With DFT-r2SCAN, we obtain for Zr4AuGe [P4/mcc, no. 124] a zz component of the Au electric-field-gradient tensor in its principal axis system of 9.53 ×10²¹ V/m² and an Au quadrupolar asymmetry parameter ηQ of 0.00.

Calculations on RhIr3 [Pm-3m, no. 221] with DFT-r2SCAN yield a zz component of the Ir electric-field-gradient tensor in its principal axis system of -2.05 ×10²¹ V/m², an Ir quadrupolar asymmetry parameter ηQ of 0.00, a size of the Ir NMR quadrupolar coupling CQ of 40.5 MHz and a max. NQR freq. (Ir) of 20.3 MHz.

Calculations on Pt6In5B2 [P-62m] with DFT-r2SCAN yield a zz component of the Pt electric-field-gradient tensor in its principal axis system of 13.3 ×10²¹ V/m² and a Pt quadrupolar asymmetry parameter ηQ of 0.99.

With DFT-r2SCAN, we obtain for SrAu2ZnGa2 [P-3m1, no. 164] a zz component of the Au electric-field-gradient tensor in its principal axis system of 10.0 ×10²¹ V/m² and an Au quadrupolar asymmetry parameter ηQ of 0.00.

Calculations on Y3Pt2 [R-3, no. 148] with DFT-r2SCAN yield a zz component of the Pt electric-field-gradient tensor in its principal axis system of -23.2 ×10²¹ V/m² and a Pt quadrupolar asymmetry parameter ηQ of 0.18.

With DFT-r2SCAN, we obtain for La2PtCuAu [P21/m, no. 11] a zz component of the Au electric-field-gradient tensor in its principal axis system of -19.6 ×10²¹ V/m², an Au quadrupolar asymmetry parameter ηQ of 0.95, a size of the Au NMR quadrupolar coupling CQ of 259 MHz and a max. NQR freq. (Au) of 148 MHz.

With DFT-r2SCAN, we obtain for Mg4Ir2Au [I4/mmm, no. 139] a zz component of the Ir electric-field-gradient tensor in its principal axis system of -29.5 ×10²¹ V/m² and an Ir quadrupolar asymmetry parameter ηQ of 0.12.

With r2SCAN+U, we obtain for TlHgPuBr6 [P-31c, no. 163] a zz component of the Hg electric-field-gradient tensor in its principal axis system of 0.82 ×10²¹ V/m², a Hg quadrupolar asymmetry parameter ηQ of 0.44, a size of the Hg NMR quadrupolar coupling CQ of 7.71 MHz and a max. NQR freq. (Hg) of 3.98 MHz.

With DFT-r2SCAN, we obtain for EuPaIr2 [Pmmn, no. 59] a zz component of the Ir electric-field-gradient tensor in its principal axis system of -40.6 ×10²¹ V/m² and an Ir quadrupolar asymmetry parameter ηQ of 0.08.

Calculations on VWNiIr [Pmmm] with DFT-r2SCAN yield a zz component of the W electric-field-gradient tensor in its principal axis system of -5.89 ×10²¹ V/m² and a W quadrupolar asymmetry parameter ηQ of 0.78.

With DFT-r2SCAN, we obtain for Pd2AuZn3 [P4/mmm, no. 123] a zz component of the Au electric-field-gradient tensor in its principal axis system of 7.76 ×10²¹ V/m² and an Au quadrupolar asymmetry parameter ηQ of 0.00.

Calculations on Li4CoIrO6 [C2, no. 5] with r2SCAN+U yield a zz component of the Ir electric-field-gradient tensor in its principal axis system of 26.0 ×10²¹ V/m² and an Ir quadrupolar asymmetry parameter ηQ of 0.32.

With r2SCAN+rVV10, we obtain for Pt2IrO6 [C2/m, no. 12] a zz component of the Ir electric-field-gradient tensor in its principal axis system of 35.0 ×10²¹ V/m², an Ir quadrupolar asymmetry parameter ηQ of 0.20, a size of the Ir NMR quadrupolar coupling CQ of 690 MHz and a max. NQR freq. (Ir) of 347 MHz.

With DFT-r2SCAN, we obtain for W2IrB2 [Immm] a zz component of the W electric-field-gradient tensor in its principal axis system of 1.88 ×10²¹ V/m², a W quadrupolar asymmetry parameter ηQ of 0.99, a zz component of the Ir electric-field-gradient tensor in its principal axis system of 3.14 ×10²¹ V/m², an Ir quadrupolar asymmetry parameter ηQ of 0.53, a size of the Ir NMR quadrupolar coupling CQ of 62.0 MHz and a max. NQR freq. (Ir) of 32.4 MHz.

With DFT-r2SCAN, we obtain for Mg2CoIrP2 [Ibam, no. 72] a zz component of the Ir electric-field-gradient tensor in its principal axis system of -1.66 ×10²¹ V/m², an Ir quadrupolar asymmetry parameter ηQ of 0.93, a size of the Ir NMR quadrupolar coupling CQ of 32.7 MHz and a max. NQR freq. (Ir) of 18.6 MHz.

Calculations on Ba2Au2In [Cmmm] with DFT-r2SCAN yield a zz component of the Au electric-field-gradient tensor in its principal axis system of 28.5 ×10²¹ V/m² and an Au quadrupolar asymmetry parameter ηQ of 0.58.

With DFT-r2SCAN, we obtain for Ba2Au2Zn3 [C2/m, no. 12] a zz component of the Au electric-field-gradient tensor in its principal axis system of 24.2 ×10²¹ V/m² and an Au quadrupolar asymmetry parameter ηQ of 0.27.

With DFT-r2SCAN, we obtain for Ba2CaZn [P4/mmm, no. 123] a zz component of the Ba electric-field-gradient tensor in its principal axis system of -0.38 ×10²¹ V/m², a Ba quadrupolar asymmetry parameter ηQ of 0.00, a size of the Ba NMR quadrupolar coupling CQ of 2.17 MHz, a max. NQR freq. (Ba) of 1.09 MHz, a zz component of the Ca electric-field-gradient tensor in its principal axis system of 0.12 ×10²¹ V/m² and a Ca quadrupolar asymmetry parameter ηQ of 0.00.

With DFT-r2SCAN, we obtain for YMg5Ir2 [Immm, no. 71] a zz component of the Ir electric-field-gradient tensor in its principal axis system of -6.88 ×10²¹ V/m², an Ir quadrupolar asymmetry parameter ηQ of 0.06, a size of the Ir NMR quadrupolar coupling CQ of 136 MHz and a max. NQR freq. (Ir) of 67.9 MHz.

Calculations on NaHgAlCl6 [C2, no. 5] with r2SCAN+rVV10 yield a zz component of the Hg electric-field-gradient tensor in its principal axis system of -60.1 ×10²¹ V/m² and a Hg quadrupolar asymmetry parameter ηQ of 0.00.

With DFT-r2SCAN, we obtain for CaAu3Al7 [R-3c, no. 167] a zz component of the Au electric-field-gradient tensor in its principal axis system of -11.1 ×10²¹ V/m² and an Au quadrupolar asymmetry parameter ηQ of 0.50.

Calculations on Ni2PtSb6 [P-31m, no. 162] with DFT-r2SCAN yield a zz component of the Pt electric-field-gradient tensor in its principal axis system of -6.86 ×10²¹ V/m² and a Pt quadrupolar asymmetry parameter ηQ of 0.00.

With r2SCAN+U, we obtain for Ca2FeIrO6 [C2/m, no. 12] a zz component of the Ir electric-field-gradient tensor in its principal axis system of -3.98 ×10²¹ V/m², an Ir quadrupolar asymmetry parameter ηQ of 0.39, a size of the Ir NMR quadrupolar coupling CQ of 78.5 MHz and a max. NQR freq. (Ir) of 40.2 MHz.

With DFT-r2SCAN, we obtain for BaTiPt [P4/nmm, no. 129] a zz component of the Pt electric-field-gradient tensor in its principal axis system of -14.1 ×10²¹ V/m² and a Pt quadrupolar asymmetry parameter ηQ of 0.00.

Calculations on Sr2HgBr6 [P21/c, no. 14] with r2SCAN+rVV10 yield a zz component of the Hg electric-field-gradient tensor in its principal axis system of -16.4 ×10²¹ V/m² and a Hg quadrupolar asymmetry parameter ηQ of 0.61.

Calculations on Sr4Pt2Al3 [C2/m, no. 12] with DFT-r2SCAN yield a zz component of the Pt electric-field-gradient tensor in its principal axis system of 14.3 ×10²¹ V/m² and a Pt quadrupolar asymmetry parameter ηQ of 0.19.

Calculations on Au6In2Si [R-3m, no. 166] with DFT-r2SCAN yield a zz component of the Au electric-field-gradient tensor in its principal axis system of -9.89 ×10²¹ V/m², an Au quadrupolar asymmetry parameter ηQ of 0.58, a size of the Au NMR quadrupolar coupling CQ of 131 MHz and a max. NQR freq. (Au) of 69.0 MHz.

Calculations on Cs2OsO3 [P63/mmc, no. 194] with r2SCAN+rVV10 yield a zz component of the Os electric-field-gradient tensor in its principal axis system of 7.78 ×10²¹ V/m², an Os quadrupolar asymmetry parameter ηQ of 0.00, a size of the Os NMR quadrupolar coupling CQ of 162 MHz and a max. NQR freq. (Os) of 80.9 MHz.

With DFT-r2SCAN, we obtain for Mg8NiPt2 [C2/m] a zz component of the Pt electric-field-gradient tensor in its principal axis system of 7.31 ×10²¹ V/m² and a Pt quadrupolar asymmetry parameter ηQ of 0.36.

With r2SCAN+rVV10, we obtain for CsHgScTe3 [Cmcm, no. 63] a zz component of the Hg electric-field-gradient tensor in its principal axis system of -12.0 ×10²¹ V/m² and a Hg quadrupolar asymmetry parameter ηQ of 0.77.

With DFT-r2SCAN, we obtain for Ti2IrPt [P4/mmm, no. 123] a zz component of the Ir electric-field-gradient tensor in its principal axis system of 4.44 ×10²¹ V/m² and an Ir quadrupolar asymmetry parameter ηQ of 0.00.

Calculations on Sc2PtGa3 [Pmm2, no. 25] with DFT-r2SCAN yield a zz component of the Pt electric-field-gradient tensor in its principal axis system of 36.5 ×10²¹ V/m² and a Pt quadrupolar asymmetry parameter ηQ of 0.20.